Simulation summary

At the optB88-vdW level, ordered In<sub>0.75</sub>Ga<sub>0.25</sub>Te<sub>0.5</sub>S<sub>0.5</sub> (P3m1, #156) (-0.75% equibiaxial strain in (0001)) shows a volume of 30.5 Å³ per atom. At the rev-vdW-DF2 level, MnCl3 (R-3) shows a computed band gap of 0.00 eV. According to DFT (LDA), ordered Sn<sub>0.75</sub>Si<sub>0.25</sub>S<sub>2</sub> (R-3m, #166) has a computed smallest direct gap of 0.822 eV. At the DFT-PBE level, Sc<sub>3</sub>Fe<sub>4</sub>Si<sub>4</sub> (Immm, #71) shows a lattice constant a of 3.885 Å, a lattice constant b of 6.546 Å and a lattice constant c of 12.63 Å. At the hybrid DFT (HSE06) level, TiSi2O6 (C2) (at 5 GPa) shows a computed smallest direct gap of 6.291 eV. According to DFT-PBEsol, Mg<sub>5</sub>HgSTe<sub>2</sub>Se<sub>3</sub> (Cm, #8) (-1.2% equibiaxial strain in (100)) has a computed smallest direct gap of 1.286 eV. According to DFT-PBEsol, KLaC<sub>2</sub>O<sub>6</sub> (Cm, #8) has a shortest distance from C to its first shell of neighbours of 1.250 Å and a longest distance from C to its first shell of neighbours of 1.320 Å. At the DFT-PBEsol level, ordered Cd<sub>0.5</sub>Hg<sub>0.5</sub>Se (P-4m2, #115) shows a bulk modulus of 52 GPa. According to DFT-PBE, Li<sub>2</sub>AsTaO<sub>6</sub> (R3, #146) (remark: without LO-TO splitting) has a highest zone-center phonon frequency of 735 cm⁻¹. According to PET-MAD-S 1.6 (machine-learned potential), ordered Mo<sub>0.5</sub>W<sub>0.5</sub>B<sub>4</sub> (C2/m, #12) (+1.2% strain applied along the [001] axis) has a volume of 8.5 Å³ per atom. At the DFT (r2SCAN) level, lithium metatantalate (Pm-3m, #221) shows a computed smallest direct gap of 3.629 eV. Experimentally, LiTaO3 (R3c) has a smallest direct gap of 4.9 eV (298 K). At the HSE06@PBE level, ordered Sn<sub>0.5</sub>Ge<sub>0.5</sub>O (P4/nmm, #129) (+0.75% equibiaxial strain in (001)) shows a computed band gap of 1.64 eV. According to WC, Tl<sub>4</sub>PbTe<sub>3</sub> (I4/mcm, #140) (remark: doubtful: it includes the strain energy of another functional's geometry) has a formation energy of -0.26 eV per atom. According to RPBE, NaAuHg (P-6m2, #187) has an elastic constant C13 of 24.98 GPa, an elastic constant C33 of 23.63 GPa, an elastic constant C44 of 11.15 GPa, a Poisson's ratio (Hill average) of 0.338, a longitudinal speed of sound in a polycrystal of 2.302 km/s and a transverse speed of sound in a polycrystal of 1.139 km/s. At the PET-MAD-S 1.6 (machine-learned potential) level, ordered SnS<sub>1.25</sub>Se<sub>0.5</sub>Te<sub>0.25</sub> (Cm, #8) (+2.25% equibiaxial strain in (001)) shows an energy relative to the unstrained cell of 7.393 meV/atom and a mean in-plane stress, positive in tension of 1.955 GPa. At the mBJ level, delafossite copper indium oxide shows a computed smallest direct gap of 1.425 eV.